Compound, Case, Method, Remark, Etch product desorption energy [eV]
amorphous HfO2 with 6.7 F per nm², "reaction HfCl* + 3 F* → Hf vacancy + HfF3Cl(g) at a top Hf atom (originally bonded to 5 F and 1 O), 1.19 nm² cell", HSE06-D3(BJ)//r²SCAN+rVV10, "not checked against measurements; one patch of a glass that a learned potential made; the surface is metastable, as it has a lower form", 4.05
(10-10)-oriented LaCl₃ surface, "reaction La(acac)2* + Cl* → La vacancy + LaCl(acac)2(g) at a top La atom (originally bonded to 8 Cl), 1.96 nm² cell", ωB97M-V//r²SCAN+rVV10, not checked against measurements, 5.04
Co(0001) with an adatom, "reaction Co(PF3)3* → Co(PF3)3(g) at the added Co atom (originally bonded to 3 Co), 1.31 nm² cell", rev-vdW-DF2//r²SCAN+rVV10, not checked against measurements; a state may be metastable, 3.52
amorphous Al₂O₃ (7.2 F nm⁻²), "reaction Al(HCOO)* + 2 F* → Al vacancy + AlF2(HCOO)(g) at a top Al atom (originally bonded to 2 O and 2 F), 1.11 nm² cell", rev-vdW-DF2//r²SCAN+rVV10, "not checked against measurements; one patch of a glass that a learned potential made; the surface is metastable, as it has a lower form", 2.77
fluorinated β-Ga₂O₃(010) with 11.6 F/nm², "reaction Ga(DME)* + 3 F* → Ga vacancy + GaF3(DME)(g) (DME = 1,2-dimethoxyethane) at a top Ga atom (originally bonded to 3 F and 2 O), 1.37 nm² cell", rev-vdW-DF2//r²SCAN+rVV10, "not checked against measurements; the surface is metastable, as it has a lower form", 4.43
glassy AlF₃, "reaction Al(acac)2* + F* → Al vacancy + AlF(acac)2(g) at a top Al atom (originally bonded to 5 F), 1.39 nm² cell", r²SCAN+rVV10, not checked against measurements; crowded by its periodic images; one site of one small amorphous model, 4.33
(10-14)-oriented NiCl₂ surface, "reaction NiI* + Cl* → Ni vacancy + NiClI(g) at a top Ni atom (originally bonded to 5 Cl), 1.44 nm² cell", RPBE//r²SCAN+rVV10, not checked against measurements, 1.22
(010)-oriented YF₃ surface, "reaction Y(CH3)2* + F* → Y vacancy + YF(CH3)2(g) at a top Y atom (originally bonded to 8 F), 1.66 nm² cell", r²SCAN+rVV10, not checked against measurements, 6.07
fluorinated (-111)-oriented slab of monoclinic HfO₂ with 18.3 × 10¹⁴ fluorine atoms per cm², "reaction HfH2* + 2 F* → Hf vacancy + HfH2F2(g) at a top Hf atom (originally bonded to already come out onto the surface, 6.3 Å from its site, and has 6 F), in a rebuilt form of the surface, 1.31 nm² cell", HSE06-D3(BJ)//r²SCAN+rVV10, "not checked against measurements; the surface has many rebuilt forms, and lower ones may exist; the surface is metastable, as it has a lower form", 2.78
glassy HfF₄, "reaction Hf(CH3)* + 3 F* → Hf vacancy + HfF3(CH3)(g) at a top Hf atom (originally bonded to 6 F), 1.39 nm² cell", ωB97M-V//r²SCAN+rVV10, not checked against measurements; one site of one small amorphous model, 2.99
CdF2(111), "reaction Cd(hfac)* + F* → Cd vacancy + CdF(hfac)(g) at a top Cd atom (originally bonded to 7 F), 1.50 nm² cell", r²SCAN+rVV10, not checked against measurements, 4.43
bare wurtzite ZnO(10-10), "reaction ZnCl2(NH3)* + 2 H* (on O) → Zn vacancy holding 2 H + ZnCl2(NH3)(g) at a top Zn atom (originally bonded to 3 O), 1.34 nm² cell", r²SCAN+rVV10, not checked against measurements; a state may be metastable, 3.30